Calculated properties

Ta2W3, slab model of the (001) surface, parent-cubic {100} orientation, thickness of about 8 Å, with replacement of the outermost tungsten by molybdenum by PBEsol+DMFT -> computed band gap 0.00 eV
TlCdSb, slab model of the (010) surface, thickness ≈ 10 Å, Na substituted for the outermost Tl by HISS+SOC -> E_vac − E_VBM 4.36 eV
InGaO3 II, Cr_In defect, substitution level 1/6 by vdW-DF-cx -> net spin magnetic moment per cell 3 μ_B, maximum atom-resolved spin moment 2.823 μ_B
Ta10Ga6C in P-31m, no. 162 by r²SCAN -> lattice parameter a 7.685 angstrom, lattice constant c 5.252 angstrom
tellurium(VI) oxide (TeO3), two-dimensional structure by HLE17 -> E_vac − E_VBM 11.34 eV
Rb4PtAs2 in C2/m, no. 12 by r²SCAN -> average volume per atom 40.1 A^3/atom
MnAg2Au6Cu2 in C2/m, no. 12 by r²SCAN -> density of states within about 0.4 eV of the Fermi energy 0.282 states/eV per atom, spin polarisation near the Fermi level -4.83 %, maximum atom-resolved spin moment 4.364 μ_B, energy of mixing ΔE_mix (reference states: MnAu8Cu2 and MnAg8Cu2, both in space group C2/m) -23.41 meV per atom
CrVO4-type indium orthovanadate, Zn_V defect, substitution level 1/6 by r2SCAN+rVV10 -> net spin magnetic moment per cell 3 μ_B, maximum atom-resolved spin moment 0.887 μ_B